DFT results

Within r2SCAN+rVV10, the (210) surface plane of cubic Zn3CdTe4 in P-43m, No. 215 (terminated by a half-occupied layer of CdZn, with Te beneath) is found to have a theoretical gap at face of 1.08 eV.
The (121) surface of Sr3AsN in Pnma (ending in 4 Sr over Sr) was studied in r2SCAN+rVV10 (remark: The ionisation energy lies outside the usual range, so it may be wrong), where its theoretical gap at face equals 0.34 eV.
Within r2SCAN, the (001) surface plane of tetragonal CaC2 in I4/mmm, No. 139 (C-terminated, with Ca beneath) is found to have a theoretical gap at face of 1.66 eV.
The (10-3) surface plane of monoclinic MnMgBaF7 in P21/c, No. 14 (terminated by a half-occupied layer of MnMgBaF7, with MnMgBaF7 and MnMgBaF7 beneath) was studied in r2SCAN+U, where its theoretical gap at face equals 1.49 eV.
Within r2SCAN, the (100) surface plane of tetragonal CuCaF4 in I4/mcm, No. 140 (terminated by 2 F, with CaCu beneath) is found to have a theoretical gap at face of 2.14 eV.
Within r2SCAN, the (010) surface plane of monoclinic SnTiO4 in Cm, No. 8 (O-terminated, with TiSnO2 beneath) is found to have a theoretical gap at face of 2.03 eV.
Within r2SCAN, the (001) surface of LaVO4 in P21/c (ending in O over 2 O) is found to have a theoretical gap at face of 3.63 eV.
The (100) surface plane of beta-FeBiO3 in Pnma, No. 62 (terminated by 2 O, with Bi beneath) was studied in r2SCAN+U, where its theoretical gap at face equals 1.99 eV.
Within r2SCAN, the (001) surface plane of tetragonal BeHg3S4 in I-42m, No. 121 (terminated by a half-occupied layer of Hg, with 2 S beneath) is found to have a theoretical gap at face of 0.79 eV.
The (001) surface plane of monoclinic MgSrP3O2N5 in P21/c, No. 14 (P-terminated, with 2 N beneath) was studied in r2SCAN, where its theoretical gap at face equals 3.00 eV.
The (10-1) surface plane of monoclinic C5H10CuO6 in P21, No. 4 (terminated by H (out of H3O4), with H2O4 (out of H3O4) and H beneath) was studied in r2SCAN+rVV10, where its theoretical gap at face equals 1.50 eV.
Within r2SCAN+rVV10, the (0001) surface plane of rhombohedral Ba2NCl in R-3m, No. 166 (terminated by a half-occupied layer of Cl, with Ba beneath) is found to have a theoretical gap at face of 1.17 eV.
The (101) surface plane of orthorhombic La2LiHO3 in Immm, No. 71 (terminated by a half-occupied layer of LiO, with O beneath) was studied in r2SCAN, where its theoretical gap at face equals 2.36 eV.
Within r2SCAN, the (111) surface of CdRh2O4 in Fd-3m (ending in half a plane of Rh over Cd) is found to have a theoretical gap at face of 0.00 eV.
Within r2SCAN, the (511) surface plane of orthorhombic Ni2La3O7 in Cmcm, No. 63 (terminated by 5 O, with La6Ni4O4 beneath) is found to have a theoretical gap at face of 0.42 eV.
The (100) surface plane of orthorhombic Ta2Bi2SrO9 in Aea2, No. 41 (terminated by a half-occupied layer of O, with SrBi2Ta2O3 beneath) was studied in r2SCAN, where its theoretical gap at face equals 2.65 eV.
Within r2SCAN+rVV10, the (010) surface of K2PdP2 in Cmcm (ending in K over 2 P) (remark: The ionisation energy lies outside the usual range, so it may be wrong) is found to have a theoretical gap at face of 1.09 eV.
Within r2SCAN, the (010) surface plane of orthorhombic Al2MgS4 in Pnma, No. 62 (terminated by a half-occupied layer of AlS2, with MgAlS2 beneath) is found to have a theoretical gap at face of 2.79 eV.
Within r2SCAN, the (0001) surface of ScTiSbO6 in P-31c (ending in half a plane of Sc over 3 O) is found to have a theoretical gap at face of 3.19 eV.
The (111) surface of Ba2Mn2As2O in C2/m (ending in Mn over Ba) was studied in r2SCAN, where its theoretical gap at face equals 1.16 eV.
The (21-30) surface plane of wurtzite ZnTe (ZnTe-terminated, with ZnTe beneath) was studied in r2SCAN+rVV10, where its theoretical gap at face equals 1.88 eV.
Within r2SCAN, the (101) surface of GdZnAsO in P4/nmm (ending in Gd over ZnO) is found to have a theoretical gap at face of 1.24 eV.
Within r2SCAN, the (112) surface plane of tetragonal Zn2SeS in P-4m2, No. 115 (Zn2SeS-terminated, with Zn2SeS beneath) is found to have a theoretical gap at face of 2.16 eV.
Within r2SCAN+U, the (100) surface plane of monoclinic BaVP2O8 in C2/m, No. 12 (O-terminated, with O beneath) is found to have a theoretical gap at face of 1.43 eV.